DFT results

Crystal & Space group & Method & Remark & ΔE$_f$ [eV atom⁻¹] \\
\hline
TiCo2Mn & Fm-3m & DFT-LDA & - & -0.22 \\
K$_2$IBr & P4/mmm, No. 123 & RPBE & doubtful: it includes the strain energy of another functional's geometry & -1.54 \\
SnSiO$_4$ & F-43m, No. 216 & GGA-PBEsol & - & -1.98 \\
RuCo2Si6 & I4/mmm & RPBE & - & -0.36 \\
TaTiO$_4$ & Pmmm, No. 47 & SCAN & doubtful: it includes the strain energy of another functional's geometry & -3.11 \\
Ge$_2$SSe & Amm2, No. 38 & rev-vdW-DF2 & - & -0.28 \\
Sn$_8$S$_2$Se$_3$Te$_3$ & Pmm2, No. 25 & SevenNet-0 (machine-learned potential) & - & -0.36 \\
Al3V3N8 & Pm & PET-OMat-S+D3(BJ) (machine-learned potential) & - & -0.87 \\
Pt$_2$HgS$_3$ & P-3m1, No. 164 & r²SCAN & - & -0.45 \\
SrCdSi3 & I4mm & PBE+D3 & - & -0.08 \\
MnMo$_2$CoGe$_2$ & P3m1, No. 156 & GGA-PBEsol & - & -0.06 \\
Zn$_4$Si$_3$GeN$_8$ & P1, No. 1 & SevenNet-0+D3(BJ) (machine-learned potential) & - & -0.78 \\
NiAgIn & P3m1 & DFT-LDA & - & -0.03 \\
MgScGaO4 & R3m & MACE-MPA-0+D3(BJ) (machine-learned potential) & - & -2.91 \\
Hg$_4$Te$_3$Se & P-43m, No. 215 & GGA-PBEsol & - & -0.15 \\
WAs2 & I4/mmm & PET-OMAD-S (machine-learned potential) & - & 0.17 \\